{"formula": "TaMoN2", "sg": "P-3m1", "case": "(10-10) surface, 7.5 Å film", "xc": "rev-vdW-DF2", "average DOS within approximately ±0.2 eV of the Fermi level [states/eV per atom]": 0.455}
{"formula": "TaMoS4", "sg": "No. 6", "case": "2D sheet, 1 ML", "xc": "PBE+D3(BJ)", "average DOS within approximately ±0.2 eV of the Fermi level [states/eV per atom]": 0.470}